When the (112̄0) surface of CuInO₃ (R3m) (d_slab = 10.2 Å) is calculated with OFR2 (remark: doubtful: it includes the strain energy of another functional's geometry), the surface formation energy is 0.79 J/m^2.

When the (101) surface of BaScAs (P4/nmm) (4.0 Å film) is calculated with PBEsol, the surface formation energy is 0.71 J/m^2.

We ran r2SCAN on the (100) surface of CaRuCuSi2 (I-4m2) (6.0 Å film) and found that its surface formation energy is 1.52 J/m^2.

When the (100) surface of Li₂AgAsS₄ (I4̄2m) (d_slab = 11.1 Å) is calculated with HSE06, the surface formation energy is 0.44 J/m^2.

We ran MACE-MPA-0 (machine-learned potential) on the (100) surface of Fe₂Co₃Ni₂ (C2/m) (d_slab = 11.5 Å) and found that its surface formation energy is 2.60 J/m^2.

We ran PBEsol on the (100) surface of Cs₂SCl₄Br₂ (I4/mmm) (d_slab = 11.1 Å) and found that its surface formation energy is 0.11 J/m^2.

We ran r2SCAN+SOC on the (11-20) surface of HfNbCSn (P-3m1) (6.5 Å film) (remark: doubtful: it includes the strain energy of another functional's geometry) and found that its surface formation energy is 2.13 J/m^2.

We ran LDA on the (100) surface of Sc₅SbSe₄ (Immm) (d_slab = 11.0 Å) (remark: doubtful: it includes the strain energy of another functional's geometry) and found that its surface formation energy is 0.66 J/m^2.

When the (100) surface of Y₂Ag₂Sn (P4/mbm) (d_slab = 15.2 Å) is calculated with PET-OMat-S (machine-learned potential), the surface formation energy is 0.83 J/m^2.

We ran HSE06 on the (100) surface of Ta₄Mo (I4/m) (d_slab = 14.6 Å) (remark: doubtful: it includes the strain energy of another functional's geometry) and found that its surface formation energy is 3.12 J/m^2.

We ran PBEsol on the (100) surface of Ta₂RuPt (I4/mmm) (d_slab = 6.1 Å) and found that its surface formation energy is 3.02 J/m^2.

We ran r2SCAN on the (110) surface of USb (Pm-3m) (15.6 Å film) and found that its surface formation energy is 0.64 J/m^2.

We ran r2SCAN+D3(BJ)+SOC on the (101̄0) surface of HgBi₂ (P3̄m1) (d_slab = 11.7 Å) and found that its surface formation energy is 0.45 J/m^2.

We ran r2SCAN on the (010) surface of dirhodium trioxide(II) (d_slab = 7.7 Å) and found that its surface formation energy is 2.05 J/m^2.

When the (110) surface of TiV₂Mo (Fm3̄m) (d_slab = 6.5 Å) is calculated with PBEsol, the surface formation energy is 2.51 J/m^2.

When the (001) surface of AgInBi (Immm) (5.9 Å film) is calculated with HISS (remark: doubtful: it includes the strain energy of another functional's geometry), the surface formation energy is 0.62 J/m^2.